Calculated properties

compound, space group, theory, result
Ti5Rh3, Im-3m, r2SCAN meta-GGA, volume-normalized absorption cross section of a small nanosphere in water (400–700 nm) 16 μm²/μm³; volume-normalized absorption cross section of a small nanosphere in water (700–1350 nm) 3.3 μm²/μm³
GeNTe, Cm, r2SCAN+rVV10, elastic constant C11 53.4 GPa; elastic constant C12 12.8 GPa; elastic constant C13 3.3 GPa; elastic constant C22 52.7 GPa; elastic constant C23 5.0 GPa; elastic constant C33 10.1 GPa